First-principles data

According to r2SCAN on HSE06 geometries, a nearest-neighbor Si$_{\mathrm{Ga}}$–V$_{\mathrm{Ga}}$ pair in GaAs (charge -1, spin 1/2, about C1 symmetry, nucleus: As with 3 Ga at 2.42 to 2.46 Å, 3.6 Å from the atom with the most spin) (remark: the isotropic part lacks core polarization; in a test radical the isotropic part was over 25% off the all-electron value) has a ⁷⁵As isotropic hyperfine coupling constant a$_{iso}$ of 210 MHz and a b(⁷⁵As) (anisotropic hf term, A∥ = a + 2b) of 33.7 MHz.